Y2GeSiO7 (space group Cm), neutral point defect Vac_Si, 55-atom cell | PBE0 | theoretical HOMO-LUMO gap 3.810 eV | total magnetic moment per cell 4 μB | maximum local spin moment 1.063 μB
TiO2 (space group Fd-3m), F substituting for O, 25% F | B3LYP | theoretical HOMO-LUMO gap 0.000 eV
ordered Ti0.5Zr0.5S2 (space group P-3m1), point defect P_S (site 1 of 4), 3.12% P | PBE+D3(BJ) | theoretical HOMO-LUMO gap 0.000 eV
WMoSe2Te2 (space group P3m1), neutral point defect Se_W (next to 6 Se), 48-atom cell | r²SCAN+rVV10 | theoretical HOMO-LUMO gap 0.140 eV
ZrOSe (space group P4/nmm), neutral point defect H_i, 24-atom cell | RPBE | theoretical HOMO-LUMO gap 0.000 eV
Ta3NbO10 (space group Amm2), neutral Ta vacancy (site 1 of 3), 28-atom cell | HSEsol | theoretical HOMO-LUMO gap 0.539 eV | total magnetic moment per cell 5 μB | maximum local spin moment 1.079 μB
Ga5AlN4As2 (space group P3m1), point defect Se_N (site 2 of 4), 1 in 12 | LAK | theoretical HOMO-LUMO gap 0.000 eV
half-Heusler GdPtBi, point defect Ag_Bi, 1 in 8 | DFT (PBE) | theoretical HOMO-LUMO gap 0.000 eV